Computed values

CsK2RbAu2P2 in Pm | r²SCAN+SOC | energy of mixing from Cs3RbAu2P2 and K3RbAu2P2 in the Pm structure: 13.61 meV/atom